DFT results

According to DD-RSH-CAM, the point defect Co_{i} in Al2SbAs (P-4m2) (an ordered alloy) (remark: a lower state may be missing; spin-orbit coupling matters here, and is left out; less sure for a partly filled d or f shell; a charge may not be stable; this method missed its lab check) has a transition level above valence band (+2/+1) of 0.28 eV and a transition level below conduction band (+2/+1) of 1.15 eV.
According to r2SCAN ΔSCF, the point defect Ta_{i} in gallium mononitride (charge +3, atom: Ga with 3 N at 1.93 to 2.01 Å, 1 Ta at 2.42 Å and 5 Ga at 2.45 to 2.49 Å, part of the defect) (remark: such values missed their lab check, which had only other elements; metastable, as the same atoms form a lower defect) has a core-level Ga 2p binding-energy shift (relative to the perfect crystal) of 1.44 eV, an initial-state part of the Ga 2p shift (relative to the perfect crystal) of 2.05 eV and a final-state (screening) part of the Ga 2p shift (relative to the perfect crystal) of -0.61 eV.